Computed values

At the the study of a defect (r²SCAN+rVV10, against HSE06's band edges) level, In on Sn's site in Cd2SnSiAs4 [I-4] shows a defect's formation energy in mid-gap, under the growth that favours it of 0.28 eV and a defect's formation energy in mid-gap on its cheapest site, under the growth that favours it of 0.28 eV.